formula & space group & method & lowest optical phonon at the zone centre (negative if imaginary) [cm⁻¹] \\
\hline
ordered GaP0.5Sb0.5 & Cm & r2SCAN & 51.60 \\